| Crystal | Space group | System | Theory | Surface energy [J/m2] |
|---|---|---|---|---|
| rhombohedral lithium niobate | R3c, No. 161 | (11-20) face, top layer a half layer of O, then a half layer of O and O | r²SCAN | 1.19 |
| SrMg2MnN4 | Pmn2_1, No. 31 | (010) face, top layer Mg2N2, then N | r²SCAN | 0.95 |
| cryolite-type sodium hexafluorogallate | - | (10-1) face, top layer F, then F, F and Na | r²SCAN | 0.70 |
| Nb7B4C4 | Immm, No. 71 | (011) face, top layer B, then B and Nb | r²SCAN | 3.40 |
| Ca3Fe3N5 | P-1, No. 2 | (10-1) face, top layer Ca, then Fe | r²SCAN | 0.95 |
| MnNi4Ga3 | R-3m, No. 166 | (0001) face, top layer a half layer of Ga, then Ni | r²SCAN | 1.75 |
| CoNi7Si8 | P-1 | (001) surface, ending in Ni4Si4 over CoNi3Si4 | r²SCAN | 2.04 |
| HoHg3 | P6_3/mmc, No. 194 | (10-10) face, top layer 2 Hg, then HoHg | r²SCAN | 0.63 |
| Zn2MoO4(TeO3) | P21 | (101) surface, ending in O over OTe, MoO, 2 O, ZnO2 and Zn | r²SCAN | 0.52 |
| Ta4C3N | Pm-3m, No. 221 | (110) face, top layer a half layer of Ta2C2, then Ta2CN | r²SCAN | 2.24 |
| LiPd2Tl | I4/mmm | (001) surface, ending in half a plane of LiTl over 2 Pd | r²SCAN | 1.16 |
| U2Co2Al | P4/mbm, No. 127 | (110) face, top layer a half layer of U2Co2, then Co | r²SCAN | 1.81 |
| Hf2CuSb3 | P-4m2, No. 115 | (100) face, top layer a half layer of HfSb2, then HfCuSb | r²SCAN | 1.16 |
| AgAlSeS | Cc | (010) surface, ending in AgSe over Al | r²SCAN | 0.47 |
| TlMoO2(PO4) | Fddd, No. 70 | (111) face, top layer O, then O and TlO | r²SCAN | 0.33 |
| PtZn2Al6 | Immm, No. 71 | (100) face, top layer PtZn2Al6, then PtZn2Al6 | r²SCAN | 1.29 |
| KBaAsO4 | Pnma | (100) surface, ending in K over O, 2 O, As and BaO | r²SCAN | 0.60 |
| ZnNbO3F | C2/m, No. 12 | (100) face, top layer O, then Zn | r²SCAN | 0.47 |
| chalcopyrite MgSnP2 | - | (110) face, top layer MgSnP2, then MgSnP2 | r²SCAN | 0.80 |
| Sr2PtSn2 | C2/m | (010) surface, ending in Sr2PtSn2 over Sr2PtSn2 | r²SCAN | 0.84 |
| double perovskite Ba2MnMoO6 | Fm-3m | (100) surface, ending in half a plane of Ba over O | r²SCAN+U | 1.15 |
| Mg5CrS6 | C2/m, No. 12 | (111) face, top layer Mg2S2, then MgCrS2 | r²SCAN | 0.64 |
| LaAsS | Pnma, No. 62 | (100) face, top layer S, then La | r²SCAN | 0.53 |
| Zn3Ta2O8 | C2/c, No. 15 | (11-1) face, top layer 2 O, then Zn and ZnTaO | r²SCAN | 1.02 |
| La5Au2 | C2/c, No. 15 | (001) face, top layer La, then Au | r²SCAN | 0.84 |
| Zr2Ni2Sn | P4/mbm, No. 127 | (110) face, top layer a half layer of Sn, then Zr | r²SCAN | 1.83 |
| Sr2ZnRuO6 | C2/m, No. 12 | (001) face, top layer a half layer of Zn, then O | r²SCAN | 1.05 |
| paraelectric tin thiohypodiphosphate | - | (001) face, top layer S, then Sn | r²SCAN | 0.13 |
| NaMnF4 | P2_1/c, No. 14 | (010) face, top layer F, then F and NaMn | r²SCAN+U | 0.52 |
| GdNiIn2 | Cmcm, No. 63 | (001) face, top layer In, then GdNi | r²SCAN | 1.35 |
| BiCuSF2 | Cmcm, No. 63 | (001) face, top layer a half layer of Cu, then F | r²SCAN | 0.45 |
| PbFCl-type NdSF | - | (100) face, top layer a half layer of NdSF, then NdSF | r²SCAN | 1.04 |